Simulation summary

With r2SCAN+rVV10//rev-vdW-DF2, we obtain for the reaction Cu(Me-amd)* + H* → Cu* + HMe-amd* on Al-terminated θ-CuAl2(001) (HMe-amd: N,N'-dimethylacetamidine, Me-amd: N,N'-dimethylacetamidinate) (remark: the same calculation in rev-vdW-DF2 missed its lab check; the surface itself rearranges; only an estimate, as no saddle converged) a reaction barrier referenced to the separately adsorbed reactants of 0.97 eV.